At the HSE level, Sc4AlInSi4 [P4/m] (remark: doubtful: it includes the strain energy of another functional's geometry) shows an E_f of -0.7 eV per atom.
At the WC level, RbMnCl3 [P4/mbm] (remark: not the ground state; doubtful: it includes the strain energy of another functional's geometry) shows an E_f of -1.4 eV per atom. In experiments on RbMnCl3 (hexagonal, hexagonal BaTiO3 type, P63/mmc), the formation enthalpy is -224.7 kcal/mol (298 K, solution calorimetry).
At the BEEF-vdW level, La2H4BrCl [P2/m, no. 10] shows an E_f of -1.2 eV per atom.
According to HSE, TiWO3 [C2/m] (remark: doubtful: it includes the strain energy of another functional's geometry) has an E_f of -2.1 eV per atom.
At the AM05 level, the Ti-Ir-Al compound Ti6Ir7Al16 [Fm-3m, no. 225] (remark: doubtful: it includes the strain energy of another functional's geometry) shows an E_f of -0.7 eV per atom.
According to GGA-PBEsol, Mg2Cd2TeS3 [Cm, no. 8] has an E_f of -0.9 eV per atom.
At the r²SCAN level, the W-Ru-Cu-Ni compound W2Ru2CuNi3 [Fmmm, no. 69] shows an E_f of 0.1 eV per atom.
At the BEEF-vdW level, W4Mo2C3 (tungsten molybdenum carbide) [Cm, no. 8] (remark: doubtful: it includes the strain energy of another functional's geometry) shows an E_f of -0.1 eV per atom.
At the OFR2 level, the Ca-Cu-Au compound Ca6Cu2Au [P-31m, no. 162] (remark: doubtful: it includes the strain energy of another functional's geometry) shows an E_f of -0.2 eV per atom.
According to PET-OMat-S (machine-learned potential), AgAlTe2 (silver aluminum telluride) [I-42d, no. 122] has an E_f of -0.4 eV per atom.
At the OFR2 level, the Co-Ni-Ag compound Co8NiAg [P3m1, no. 156] (remark: doubtful: it includes the strain energy of another functional's geometry) shows an E_f of 0.1 eV per atom.
According to optPBE-vdW, MoWNi4Si6 [Pm] has an E_f of -0.4 eV per atom.
At the r2SCAN+SOC level, Ti4C3Bi [R-3m, no. 166] shows an E_f of -0.8 eV per atom.
At the r2SCAN+rVV10+SOC level, Ba2MgS2I2 [I4/mmm] (remark: doubtful: it includes the strain energy of another functional's geometry) shows an E_f of -2.2 eV per atom.
At the GGA-PBEsol level, the Sn-Pb compound Sn3Pb [I-42d, no. 122] shows an E_f of 0.0 eV per atom.
At the GGA-PBEsol level, Cs2RbCr3Se6 (cesium rubidium chromium selenide) [Cm, no. 8] shows an E_f of -0.8 eV per atom.
At the HSE level, the Mg-Ti-Sn compound MgTi2Sn [P4/mmm, no. 123] shows an E_f of -0.2 eV per atom.
At the r²SCAN level, Sc8SnBi3 [I4mm] shows an E_f of -0.7 eV per atom.
According to r²SCAN, In4GaAlN3As3 [Cm] has an E_f of -0.2 eV per atom.
According to MS-B86bl, SrAg2Zn [R3m] (remark: doubtful: it includes the strain energy of another functional's geometry) has an E_f of -0.2 eV per atom.
According to PET-MAD-S 1.6 (machine-learned potential), CaScAuTe3 [P21/m] has an E_f of -1.2 eV per atom.
At the r2SCAN+D3(BJ)-ATM+SOC level, TiTa2WN4 (titanium tantalum tungsten nitride) [P3m1, no. 156] shows an E_f of -1.2 eV per atom.
According to SevenNet-0 (machine-learned potential), the Zr-Pd-Ni-Sn compound ZrPdNiSn [F-43m, no. 216] has an E_f of -0.6 eV per atom.
According to r²SCAN, CsH2I [Pmmn, no. 59] has an E_f of -0.9 eV per atom.
At the OFR2 level, Zr2CrN3 (zirconium chromium nitride) [Immm, no. 71] (remark: doubtful: it includes the strain energy of another functional's geometry) shows an E_f of -1.5 eV per atom.
At the vdW-DF2 level, Nb2AgF12 [P-1] (remark: doubtful: it includes the strain energy of another functional's geometry) shows an E_f of -2.9 eV per atom.
At the r²SCAN level, wakefieldite (YVO4) shows an E_f of -3.3 eV per atom.
At the MS2 level, ZrTiTaGe2 [Cmmm] (remark: doubtful: it includes the strain energy of another functional's geometry) shows an E_f of -0.7 eV per atom.
According to GGA-PBEsol, InGaAlP3 [Cc] has an E_f of -0.4 eV per atom.
According to MACE-MPA-0 (machine-learned potential), Ca2LaYGa4Si4 [C2/m] has an E_f of -0.6 eV per atom.
According to mBEEF, the Cr-Al compound Cr2Al3 [P4132, no. 213] (remark: doubtful: it includes the strain energy of another functional's geometry) has an E_f of 0.0 eV per atom. Experimentally, Cr0.4Al0.6 (alloy) has a formation enthalpy of -3.6 kcal/mol.
According to PET-OMat-S (machine-learned potential), Hf2MoRu [P4/mmm] has an E_f of -0.4 eV per atom.